## TiTa₃ (space group Fm-3m, no. 225)
HSE results
energy of formation: 0.07 eV/atom